Calculated properties

- RuAgCu2 (I-4m2): MACE-MPA-0 (machine-learned potential) (remark: without LO-TO splitting) highest zone-center phonon 214 cm-1